First-principles data

With DFT-PBE, we obtain for CoGe₄Ni (space group P4/mmm) an average DOS within approximately ±0.4 eV of the Fermi level of 0.339 states/eV per atom.
With revTPSS, we obtain for MoW₃ (space group R3̄m) an average DOS within approximately ±0.4 eV of the Fermi level of 0.499 states/eV per atom.
With PBEsol+D3(BJ), we obtain for SSeTlYb (space group R3m) (remark: doubtful) an average DOS within approximately ±0.4 eV of the Fermi level of 0.556 states/eV per atom.
Calculations on AlAsGaSb (space group Pm) ((3+3) SL) with LAK (remark: doubtful: it includes the strain energy of another functional's geometry) yield a heat of formation of -0.36 eV atom⁻¹.
Calculations on AgCuIn₂S₂Se₂ (space group C2) ((1+1) SL) with AM05 yield an atomic volume of 24.6 Å^3/atom.
With DFT-PBEsol, we obtain for CdZnTe2 (space group P3m1) an atomic volume of 31.1 Å^3/atom.
Calculations on As₂MgV (space group P6₃/mmc) with DFT-PBE yield an atomic volume of 18.2 Å^3/atom.
Calculations on C₂NPTa₂Zr₂ (space group P4/mmm) ((2+2) SL) with MACE-MPA-0 (machine-learned potential) yield an atomic volume of 12.9 Å^3/atom.
With DFT-r2SCAN, we obtain for antifluorite Na₂O a heat of formation of -1.41 eV atom⁻¹. In experiments on Na2O (Fm-3m), the formation enthalpy is -414.22 kJ/mol (298.15 K).
With MS2, we obtain for a sheet of GeSb2S4 (two layers, turned 180°, S over a deeper S) an average DOS within approximately ±0.2 eV of the Fermi level of 0.098 states/eV per atom.
Calculations on Ni2PtSi (space group Pmm2) with DFT-PBEsol (remark: doubtful: the average over energy may be far from the value at the Fermi level itself, and can even change the other way) yield an average DOS within approximately ±0.4 eV of the Fermi level of 0.757 states/eV per atom.
With DFT-r2SCAN, we obtain for a free-standing 2D crystal of S₂Ta (bilayer, one layer rotated by 180°, S directly above S) an average DOS within approximately ±0.2 eV of the Fermi level of 0.725 states/eV per atom.
With HSEsol, we obtain for a free-standing 2D crystal of SeTeZr (bilayer, 0° twist, Te atop Se) (remark: doubtful) a CBM depth below vacuum of 5.17 eV.
With WC, we obtain for B₂CdLi (space group P6̄m2) ((1+1) SL) a calculated E_g of 0.00 eV.
With DFT-PBE, we obtain for Ba₂SeTe (space group P4/mmm) ((3+3) SL) (remark: doubtful) an electron effective mass of 0.32 m_0.
With DFT-PBEsol, we obtain for Mg2ZnCdHg2Te6 (space group Pmm2) (1 + 1 superlattice) an atomic volume of 33.0 Å^3/atom.
With PET-OMAD-S (machine-learned potential), we obtain for TiPtSi2 (space group Pmn21) a Debye temperature from elastic constants of 345.7 K.
With DFT-PBE, we obtain for Si₃Sn (space group P3m1) a mass per unit volume of 3.518 g/cm³, a mean nearest-neighbor separation of 2.437 angstrom, an a of 4.053 angstrom, a lattice constant c of 6.735 angstrom and a mean interatomic distance between tin and its 4 nearest neighbouring atoms of 2.568 angstrom.
With GFN1-xTB (tight binding), we obtain for W2SSe3 (space group P3m1) an atomic volume of 18.3 Å^3/atom.
With DFT-r2SCAN, we obtain for TaTiNb2Re4 (space group P21/m) (2 + 2 superlattice) a mass per unit volume of 15.16 g/cm³, a mean nearest-neighbor separation of 2.712 angstrom, an a of 2.769 angstrom, a unit-cell edge length b of 8.862 angstrom, a lattice constant c of 10.40 angstrom and a ∠(a, c) of the conventional cell of 95.69 °.
Calculations on Ba₂O₆SnTa (space group P4/mmm) ((1+1) SL) with MACE-MPA-0 (machine-learned potential) yield a bulk modulus of 99 GPa.
With DFT-PBE, we obtain for Ge₂SiSn (space group P3m1) a calculated E_g of 0.00 eV.
With LDA (VWN), we obtain for face-centered cubic Li an average DOS within approximately ±0.4 eV of the Fermi level of 0.489 states/eV per atom.
With DFT-r2SCAN, we obtain for CrHf₂N₄Ti (space group P3̄m1) ((1+1) SL) a net magnetization of 0.33 μB per atom.